First-principles data

ordered Mg0.25Zn0.75O (space group Cm) by r²SCAN → static permittivity 8.1
Cu2CdSiTe4 (space group I-42m), gap: HSE06, wavelength: 589, thickness: 500 by r²SCAN with independent particles and HSE06's gap, where absorption reaches 1 per μm → photon energy at which absorption reaches 1 per μm 1.17 eV
irarsite (IrAsS) (space group P2_13) by r²SCAN → electron mass in the lightest direction 0.71 mₑ, electron mass in the heaviest direction 0.71 mₑ, electrons' distance to the next band at their edge 0.58 eV, electrons' least distance to the next band, among the states near their edge 0.41 eV, distance from the electrons' edge to the other spin's 0.00 eV, hole mass in the lightest direction 0.63 mₑ
NaNi2IO6 (space group R3) by r²SCAN+U → net moment 0.00 μB/atom
Mg3Fe4V6O24 (space group P1) by r²SCAN+U → net moment 0.00 μB/atom
Gd3CuO6 (space group P-1), temperature: 300 by Boltzmann equation in r²SCAN+U (remark: without scattering by spins) → mean lattice thermal conductivity at 300 K by the Boltzmann equation in r2SCAN+U 3.57 W/(m K), lattice thermal conductivity in r2SCAN+U at 300 K in the worst direction 3.02 W/(m K), ratio of the lattice thermal conductivity in r2SCAN+U at 300 K in the best direction to that in the worst 1.3
2H delafossite CuAlO2, temperature: 300, mass of: Cu, mass: 107.9 by Boltzmann equation in r²SCAN, with Cu's mass set to 107.9 → share of the lattice thermal conductivity that is tunnelling between modes at 300 K by the Boltzmann equation in r2SCAN, with one element's mass changed 0.34 %, share of the heat-carrying phonons' scattering that is by four-phonon collisions at 300 K by the Boltzmann equation in r2SCAN, with one element's mass changed 8.9 %, free path beyond which half of the heat is carried at 300 K by the Boltzmann equation in r2SCAN, with one element's mass changed 83.8 nm, lattice thermal conductivity along a at 300 K by the Boltzmann equation in r2SCAN, with one element's mass changed 54.96 W/(m K), lattice thermal conductivity along b at 300 K by the Boltzmann equation in r2SCAN, with one element's mass changed 54.96 W/(m K), lattice thermal conductivity along c at 300 K by the Boltzmann equation in r2SCAN, with one element's mass changed 69.29 W/(m K)
Ruddlesden–Popper Sr3Ti2O7 (space group I4/mmm) by TASK → theoretical excess of the least direct gap over the band gap in TASK 0.26 eV
HfGaGe (space group Cmcm), (131) surface by r²SCAN → work function 4.04 eV
TiNbB (space group Cmcm), (010) surface by r²SCAN → surface energy 2.21 J/m2
Cu2ZnSnTeSe3 (space group P1) by r²SCAN → energy of formation -0.41 eV/atom
Pb2La4I3 (space group P-3m1) by rev-vdW-DF2 → density 6.57 g/cm³, energy above competing phases 16 meV/atom, states at Fermi level 0.32 per eV per atom
TiMoB2 (space group Amm2) by r²SCAN → density 6.69 g/cm³, energy above competing phases -16 meV/atom, cohesive energy 6.52 eV/atom, states at Fermi level 0.17 per eV per atom
ZnAl2GeN4 (space group I-42m) by r²SCAN+rVV10 → lattice thermal conductivity along a at 300 K by the Boltzmann equation in r2SCAN 85.95 W/(m K), lattice thermal conductivity along b at 300 K by the Boltzmann equation in r2SCAN 85.95 W/(m K), lattice thermal conductivity along c at 300 K by the Boltzmann equation in r2SCAN 76.51 W/(m K), free path beyond which half of the heat is carried at 300 K by the Boltzmann equation in r2SCAN 346.3 nm, mean lattice thermal conductivity with one isotope of each element at 300 K by the Boltzmann equation in r2SCAN 91.02 W/(m K), share of the heat-carrying phonons' scattering that is by four-phonon collisions at 300 K by the Boltzmann equation in r2SCAN 2.7 %
Ti2InN (space group P6_3/mmc), spin-orbit: if heavy by anisotropic Eliashberg theory in r²SCAN → superconducting temperature by anisotropic Eliashberg theory in r2SCAN, with any correction for spin-orbit coupling 1.9 K
Ca3Ga3TaSi2O14 (space group P321) by r²SCAN → theoretical band gap 4.72 eV
Sc2HCl2 (space group P-3m1) by r²SCAN → least plasma energy over polarisations 0.78 eV, ratio of the second-greatest to the greatest of the three principal plasma energies 1, share of sunlight that a flat surface absorbs 67 %, transmittance of daylight through a film 10 nm thick 58 %, plasmonic quality −ε1/ε2 at 633 nm 0.00, reflectance at 633 nm 38 %
Nb3C (space group Pmmn) by r²SCAN → shear modulus 90 GPa, Young's modulus 237 GPa
MgGeP2 (space group I-42d) by r²SCAN+rVV10 → density 3.02 g/cm³, energy above competing phases 12 meV/atom, cohesive energy 3.64 eV/atom; vs experimental value: MgGeP2 (sphalerite, F-43m): density = 2.92 g/cm³ (298 K, X-ray)
YAl3B4O12 (space group R32), temperature: 300 by PET-MAD, anharmonic (SCPH), static frequency at 300 K, on a structure that the potential relaxed and DFT didn't → static frequency of the lowest optical mode at Γ at 300 K by SCPH in a learned potential 81 cm⁻¹
Sc3Se2S2 (space group C2/m) by PBEsol → resistivity at 300 K of a square wire 8 nm wide 43.6 μΩ cm
BiGa2S4 (space group P4/nnc) by r²SCANh → net moment 0.00 μB/atom
MoSi2-type Ti2Zn by r²SCAN → phonon-limited resistivity at 300 K along the best direction 41.38 μΩ cm
Rb2Ti2O5 (space group C2/m) by HSE06 → theoretical least direct gap 5.27 eV, density 3.84 g/cm³, energy above competing phases -17 meV/atom
SrMg2Sb2 (space group P-3m1) by HSE06 → theoretical least direct gap 2.19 eV, theoretical band gap with spin-orbit coupling 1.28 eV, density 4.16 g/cm³, energy above competing phases -116 meV/atom; vs experimental value: density = 4.2 g/cm³ (Al2CaSi2 type, X-ray density)
ScIrSi (space group Pnma) by r²SCAN+rVV10 → width of the hyperbolic range of photon energy 0.00 eV, chroma C* 1, lightness L* 73, redness a* 0.00, yellowness b* 1, least plasma energy over polarisations 1.52 eV
Ag7Te2Br3 (space group Cmc2_1), (111) surface by r²SCAN (remark: perhaps lowered by a distortion) → surface energy 0.17 J/m2
BeGeAs2 (space group I-42d) by r²SCAN → lattice thermal conductivity along a at 300 K by the Boltzmann equation in r2SCAN 46.39 W/(m K), lattice thermal conductivity along b at 300 K by the Boltzmann equation in r2SCAN 46.39 W/(m K), lattice thermal conductivity along c at 300 K by the Boltzmann equation in r2SCAN 45.22 W/(m K), free path beyond which half of the heat is carried at 300 K by the Boltzmann equation in r2SCAN 332.0 nm, mean lattice thermal conductivity with one isotope of each element at 300 K by the Boltzmann equation in r2SCAN 48.74 W/(m K), share of the heat-carrying phonons' scattering that is by four-phonon collisions in r2SCAN at 300 K 6.09 %
Sc5O7 (space group C2/m) by PBEsol → density 4.34 g/cm³, energy above competing phases 40 meV/atom, states at Fermi level 0.11 per eV per atom
orthorhombic CaHfO3, gap: HSE06, wavelength: 589, thickness: 500 by r²SCAN with independent particles and HSE06's gap, where absorption reaches 1 per μm → photon energy at which absorption reaches 1 per μm 6.28 eV
CuHg2BSe4 (space group I-4), (110) surface by r²SCAN → surface energy 0.28 J/m2
TiTeS (space group P2_1/m) by r²SCAN+D4 → shear modulus 16 GPa, Young's modulus 40 GPa